Calculated properties

α-cristobalite SiO₂(101) with 4.9 single Si-OH groups per nm², reaction O-Co(C5H5)* + H2 → O-CoH* + CpH (co-reactant's ligand exchange; following O-H* + CoCp2 → O-Co(C5H5)* + CpH; the grafted Co is bonded to one O and one OH of the surface), 1.63 nm² cell
functional: RPBE//r²SCAN+rVV10
remark: not checked against measurements; the reference surface isn't in its lowest form
product desorption energy: 0.80 eV